DFT results

GGA-PBEsol run on diffusion of H along the coincidence interface between Al(111) and Ti-terminated TiN(111), 13:12 lattice match, 16.1° rotation, strains of -1.7% and -1.7% in TiN (remark: the same calculation in r2SCAN missed its lab check; an idealized interface) finished: substitutional H energy relative to the most stable H site there = 0.69 eV, interstitial H energy relative to the most stable H site there = 0.00 eV
RPBE run on H interface diffusion at the Ir(111) ∥ TaN(0001) CSL interface (WC-type TaN, Ta termination), 16:13 lattice match, 13.9° rotation, strains of 2.7% and 2.7% in TaN (remark: the same calculation in r2SCAN missed its lab check; an idealized interface) finished: substitutional H energy relative to the most stable H site there = 1.40 eV, interstitial H energy relative to the most stable H site there = 0.00 eV